Computed values

| Formula | Space group | System | Functional | Remark | Result | measured |
|---|---|---|---|---|---|---|
| zinc-blende ZnS | F4̄3m | - | DFT (PBE) | - | formation energy -0.82 eV/atom | formation enthalpy -205.2 kJ/mol (cubic, 298 K) |
| WSeTe | P6₃mc | two-dimensional crystal, 2 layers | PET-OMAD-S+D3(BJ) (machine-learned potential) | - | cleaving energy 1.06 J m⁻² | - |
| Au2SbAsO8 | C2 | - | DFT (PBE) | - | atomic volume 17.8 Å^3/atom | - |
| HfSnSi₂O₈ | Imm2 | - | DFT (PBEsol) | - | atomic volume 10.1 Å^3/atom | - |
| Ga₂AlPAs₂ | Cm | - | DFT (PBEsol) | - | formation energy -0.38 eV/atom | - |
| Fe | - | (111) surface slab, about 8 Å thick | PW91 | - | net spin moment 2.44 Bohr magnetons per atom | - |
| Pb₂CdS₂Se | P3̄m1 | (101̄0) facet, 14.2 Å film | DFT-LDA | - | electron affinity (EA) 4.25 eV | - |
| BP | R3̄m | (112̄0) facet, 9.7 Å film | r2SCAN+D3(BJ)-ATM | - | computed band gap 0.60 eV | bulk BP (zinc blende, F-43m): band gap 2.0 eV |
| LaAlO3 | Imma | - | HSE06@PBE | - | computed largest gap near EF 5.598 eV; computed energy separation between the highest filled and lowest empty states 5.598 eV | LaAlO3 (perovskite, R-3c): band gap 5.6 eV |
| palladium nickel silicide PdNi₃Si₄ | Pm | Cu at the Ni position (CuNi) (site 3 of 3), 1 in 12 | DFT (r2SCAN) | doubtful: it includes the strain energy of another functional's geometry | substitutional energy 1.24 eV | - |
| zirconium niobium carbide ZrNb₃C₄ | R3̄m | neutral Nb monovacancy (VNb) (site 1 of 2), 32-atom cell, from the pure elements | DFT (PBEsol) | - | defect formation enthalpy ΔHf 6.27 eV | - |
| Ta-Al compound TaAl | P6̄m2 | - | optB86b-vdW | - | density of electronic states g(E) within roughly 0.2 eV on either side of the Fermi level 0.507 states/eV per atom; Fermi-surface average of vF 5.689 10⁵ m/s | - |
| NaLiTaNbO₆ | R3 | - | SevenNet-0 (machine-learned potential) | - | formation energy -2.57 eV/atom | - |
| zinc-blende SiGe | - | (110) facet, 4.0 Å film, hydrogen-capped | PW91 | - | electron affinity (EA) 2.73 eV | - |
| Hg2Zn2Se2TeS | R3m | (11-20) surface, 10.7 Å film | DFT-LDA | - | E_vac − E_VBM 5.53 eV | - |
| MgO | Fm-3m | neutral F interstitial, 54-atom cell | r2SCAN+rVV10 | - | M_tot per cell 1 μ_B; largest on-site spin moment 0.634 μ_B | - |
| Nb-Fe compound Nb₆Fe₇ | R3̄m | - | DFT (PBE) | - | net spin moment 0.65 Bohr magnetons per atom | - |
| geikielite (MgTiO3) | R-3 | neutral Ti vacancy, 40-atom cell, from the pure elements | SevenNet-l3i5+D3(BJ) (machine-learned potential) | - | defect formation enthalpy ΔHf 15.00 eV | - |
| brookite (TiO₂) | - | (010) facet, 9.3 Å film | DFT (PBE) | - | E_vac − E_VBM 7.90 eV | TiO2 (phase not stated): ionisation energy 7.3 eV |
| silver lead gold antimonide Ag₃Pb₃AuSb | Pmm2 | - | DFT (r2SCAN) | - | density of electronic states g(E) within roughly 0.4 eV on either side of the Fermi level 0.315 states/eV per atom | - |
| Pt₂SeSTe₂ | - | two-dimensional crystal | HSE06@PBE | doubtful | electron affinity (EA) 4.72 eV | - |
| Hf-Sn compound HfSn | - | (112̄0) surface slab, about 8 Å thick, with Be for the outermost Hf | DFT (PBEsol) | - | density of electronic states g(E) within roughly 0.2 eV on either side of the Fermi level 0.722 states/eV per atom | - |
| zinc telluride ZnTe | F4̄3m | - | PBE0@PBE | - | computed largest gap near EF 2.747 eV; computed energy separation between the highest filled and lowest empty states 2.747 eV | band gap 2.26 eV (298 K) |
| CdHg2Te3 | P3m1 | - | DFT (PBEsol) | - | atomic volume 34.5 Å^3/atom | - |